Task: estimate the DD-r²SCAN result for the complex formed by a La-for-Hf substitution and the O vacancy in orthorhombic HfO$_{2}$ (space group Pca2$_{1}$, #29) (global-minimum configuration found for each charge state) (remark: not checked against measurements).
Answer: algebraically smallest eigenvalue of P$_{ij}$, the elastic dipole tensor, in the +1 charge state with E$_{F}$ at the valence-band edge (positive if the crystal expands) 8.1 eV, intermediate principal double-force moment of the defect (elastic dipole, positive = expansive), charge +1, Fermi level at the top of the valence band 13.0 eV and largest principal value of the elastic dipole tensor in charge state +1 with the Fermi level at the VBM (positive for lattice expansion) 14.6 eV

Task: estimate the PBEsol result for interstitial K in alpha-quartz GeO2 (space group P3121) (in the lowest form on its migration path) (remark: not checked against measurements).
Answer: algebraically smallest eigenvalue of P$_{ij}$, the elastic dipole tensor, in the +1 charge state with E$_{F}$ at the valence-band edge (positive if the crystal expands) 2.1 eV, intermediate principal double-force moment of the defect (elastic dipole, positive = expansive), charge +1, Fermi level at the top of the valence band 5.2 eV and largest principal value of the elastic dipole tensor in charge state +1 with the Fermi level at the VBM (positive for lattice expansion) 13.7 eV

Task: estimate the r2SCAN result for the complex formed by a Ge-for-Al substitution and a N-for-O substitution in α-Al$_{2}$O$_{3}$ (space group R-3c, #167) (global-minimum configuration found for each charge state) (remark: the supercell may bias an open shell's anisotropy; not checked against measurements).
Answer: algebraically smallest eigenvalue of P$_{ij}$, the elastic dipole tensor, in the +1 charge state with E$_{F}$ at the valence-band edge (positive if the crystal expands) 2.2 eV, intermediate principal double-force moment of the defect (elastic dipole, positive = expansive), charge +1, Fermi level at the top of the valence band 5.3 eV and largest principal value of the elastic dipole tensor in charge state +1 with the Fermi level at the VBM (positive for lattice expansion) 11.0 eV

Q: What does DD-r²SCAN give for the complex formed by a F-for-O substitution and a Zr-for-Y substitution in cubic Y$_{2}$O$_{3}$ (global-minimum configuration found for each charge state) (remark: the supercell may bias an open shell's anisotropy; not checked against measurements)?
A: The algebraically smallest eigenvalue of P$_{ij}$, the elastic dipole tensor, in the -1 charge state with E$_{F}$ at the valence-band edge (positive if the crystal expands) is 0.4 eV, the intermediate principal double-force moment of the defect (elastic dipole, positive = expansive), charge -1, Fermi level at the top of the valence band is 2.9 eV and the largest principal value of the elastic dipole tensor in charge state -1 with the Fermi level at the VBM (positive for lattice expansion) is 7.1 eV.